First-principles data

nitrogen on the oxygen site near the interface of a-Al2O3 on a-InGa3Zn2O8, 0.2 Å into the a-InGa3Zn2O8 from interface 1 | TASK (remark: one site in one model; shallow levels aren't counted; a nearby site is lower; a lower state of another sort isn't counted; includes a wider rearrangement of the stack) | stable charge state at the VBM of amorphous InGa3Zn2O8: 4 e | thermodynamically stable charge state for E_F at the a-InGa3Zn2O8 CBM: -1 e
amorphous oxide of Ga and Zn in the atomic ratio 1:5, nearest metal to an H on metal at an O vacancy holding one H (charge -1; with two electrons trapped on metals) | HSE06 ΔSCF on r2SCAN geometries (remark: not checked against measurements; a learned potential made the glass; some sites may ionize in a larger cell; most sites are probably less stable than at charge +1) | 1σ spread of the Ga 2p core-level binding-energy shift over 4 sites where that atom is Ga: 0.38 eV
a shorted capacitor of tetragonal (P4mm) BaTiO3 (001) between Pt(001) electrodes, 17 cation planes thick, ending in BaO, fcc Pt strained to fit the film, abrupt single-domain model, with Sr in place of all the outermost cations at its top interface | LDA on r2SCAN+rVV10 geometries (remark: not checked against measurements) | ΔΦ_Bn (mean of top and bottom interfaces, up minus down polarization): -0.37 eV | excess energy of the P↑ state over the P↓ state: 0.34 J m⁻²
gaseous LaCl3(NMe3), name: trichloro(trimethylamine)lanthanum | G0W0@ωB97X-D3(BJ)//ωB97X-D3(BJ) (remark: not checked against measurements) | ionization energy of occupied level 13, counted from the highest, degenerate levels grouped: 22.8 eV | ionization energy of occupied level 14, counted from the highest, degenerate levels grouped: 23.3 eV | ionization energy of occupied level 15, counted from the highest, degenerate levels grouped: 24.3 eV | ionization energy of occupied level 16, counted from the highest, degenerate levels grouped: 26.3 eV | ionization energy of occupied level 17, counted from the highest, degenerate levels grouped: 26.7 eV | ionization energy of occupied level 18, counted from the highest, degenerate levels grouped: 30.2 eV
rhombohedral Bi2Te3 (space group R-3m), As-on-Te substitution, site 6c, coordination Bi ×3, Te ×2, d_avg = 3.36 Å, μ_i = μ_i(pure element) | hybrid DFT (HSE06) (remark: not checked against measurements) | defect formation energy ΔH_D,q (q = +1, E_F = E_V): 1.20 eV
amorphous In-Zn oxide (In:Zn = 1:1), Zn atom (bonded to 4 O; 2.95 Å from the defect) at an O vacancy with one H 3.6 Å away (charge -1; as H on metal; the missing O was bonded to 1 In and 3 Zn; the metals nearest to the vacant site are In at 2.0 Å, Zn at 2.1 Å, In at 2.4 Å, In at 2.6 Å and Zn at 3.1 Å) | DFT (r2SCAN) (remark: such values missed their lab check; a learned potential made the glass; it may ionize in a larger cell; metals trap two of the electrons, and in HSE06 such forms are almost never as stable as charge +1) | C_Q (e²qQ/h) of ⁶⁷Zn: -25.8 MHz | EFG asymmetry parameter η: 0.85
heavily silicon-doped GaP (F-43m, 1.5×10²¹ dopant atoms/cm³ on 6.25% of the phosphorus sites), periodic dopants in the neutral charge state, lattice vectors of the r2SCAN-relaxed undoped host, spin-orbit effects omitted | LAK on r2SCAN geometries (remark: the same calculation in HSE06 missed its lab check; the mass is rough, as the band is strongly mixed) | hole conductivity effective mass: 0.501 m_0 | Drude plasma frequency: 2.06 eV
reaction Si3H8* → SiH3SiHSiH3* + H* on Si-terminated CoSi2(111) precovered with 2.7 Me-amd per nm², 1.49 nm² cell, Me-amd: N,N'-dimethylacetamidinate | harmonic transition-state theory on RPBE//rev-vdW-DF2 (remark: the layer has a lower arrangement that the search missed; the surface itself rearranges; the layer rearranges into a higher form than its reference, and a lower one may exist; the reactant is unbound in this method, so this means little) | log10 of the forward rate constant in s⁻¹ at 200 °C: 1.3 | log10 of the forward rate constant in s⁻¹ at 300 °C: 3.2 | log10 of the forward rate constant in s⁻¹ at 400 °C: 4.3